Simulation summary

Task: estimate the r2SCAN+SOC result for Ti3Rh2Pd(110) (space group No. 123) (6.1 Å film) (remark: doubtful: it includes the strain energy of another functional's geometry).
Answer: surface formation energy 1.89 J m⁻²